Calculated properties

[RPBE] H diffusion along the Σ5 (310)[001] symmetric tilt grain boundary in fcc Au (remark: the same calculation in r2SCAN missed its lab check): activation energy Q for diffusion parallel to [001], incl. any defect formation = 0.13 eV, activation energy Q for diffusion parallel to [1-30], incl. any defect formation = 0.23 eV, activation energy difference relative to bulk diffusion, along the easiest direction = -0.01 eV, Q_gb − Q_v + E_seg (minimum over directions, E_seg < 0 for segregation) = -0.35 eV
[HSE06 ΔSCF on r²SCAN+rVV10 geometries] (101) surface of α-cristobalite SiO2 with a single-silanol density of 4.9 nm⁻², C atom (in C8H24GeO2SbSi2; bonded to 3 H and O; one of 2 alike) of the adsorbed product of the step O-Ge(OMe)3* + Sb(SiMe3)3 → O-Ge(OMe)2(Sb(SiMe3)2)* + SiMe3(OMe) (earlier: Ge(OMe)4 binds at O-H and loses OMe as MeOH), at a coverage of 0.61/nm² (remark: not checked against measurements; the product may have lower forms; less sure, as electrons probably drifted into a level that the hole pulls down): core-level C 1s binding-energy shift (relative to C bonded to 3 H and O in gaseous Ge(OMe)4) = -0.30 eV